DFT results

r2SCAN run on tetragonal Rh5Cd2In37 (P422, tetragonal) finished: D_calc = 7.62 g/cc, formation energy with respect to competing phases = 45 meV per atom, atomisation energy per atom = 2.82 eV atom⁻¹, DOS at EF = 0.42 per eV per atom
r2SCAN+rVV10 run on orthorhombic RbY2CuSe4 (Cmcm, orthorhombic) finished: D_calc = 5.15 g/cc, formation energy with respect to competing phases = -23 meV per atom, atomisation energy per atom = 4.82 eV atom⁻¹
r2SCAN+rVV10 run on cubic NaI (F-43m, cubic) finished: D_calc = 2.87 g/cc, formation energy with respect to competing phases = 116 meV per atom, atomisation energy per atom = 2.65 eV atom⁻¹; vs experiment: NaI (Fm-3m): density 3.6587 g/cm³ (273 K), cohesive energy 120.8 kcal/mol (298 K)
r2SCAN+rVV10 run on hexagonal Sr2Zn2I (P-6m2, hexagonal) finished: D_calc = 4.69 g/cc, atomisation energy per atom = 2.54 eV atom⁻¹
r2SCAN run on trigonal Ca2PbSb2 (P-3m1, trigonal) finished: D_calc = 5.29 g/cc, formation energy with respect to competing phases = 107 meV per atom, atomisation energy per atom = 3.19 eV atom⁻¹, DOS at EF = 0.05 per eV per atom
r2SCAN run on cubic CaCuH3 (Pm-3m, cubic) finished: D_calc = 3.82 g/cc, formation energy with respect to competing phases = 42 meV per atom, atomisation energy per atom = 2.96 eV atom⁻¹, DOS at EF = 0.04 per eV per atom
r2SCAN run on rhombohedral Ba2Ge2HF (R3m, rhombohedral) finished: D_calc = 5.07 g/cc, atomisation energy per atom = 3.98 eV atom⁻¹
r2SCAN+rVV10 run on tetragonal TcAlSi (P4/nmm, tetragonal) finished: D_calc = 6.36 g/cc, formation energy with respect to competing phases = -136 meV per atom, atomisation energy per atom = 5.75 eV atom⁻¹
r2SCAN run on cubic AuSiBi (P213, cubic) finished: D_calc = 10.68 g/cc, formation energy with respect to competing phases = 144 meV per atom, atomisation energy per atom = 3.32 eV atom⁻¹, DOS at EF = 0.299 per eV per atom
r2SCAN+rVV10 run on monoclinic Cs2S2O8 (C2/m, monoclinic) finished: D_calc = 3.10 g/cc, formation energy with respect to competing phases = 112 meV per atom, atomisation energy per atom = 4.14 eV atom⁻¹; vs experiment: Cs2S2O8 (monoclinic, P21/c): density 3.47 g/cm³
optB86b-vdW run on tetragonal Cd5Te4I2 (P-4m2, tetragonal) finished: D_calc = 5.44 g/cc, formation energy with respect to competing phases = 9 meV per atom
r2SCAN+rVV10 run on Cs3LiAg2Te3 (Amm2) finished: D_calc = 5.05 g/cc, formation energy with respect to competing phases = 20 meV per atom, atomisation energy per atom = 2.90 eV atom⁻¹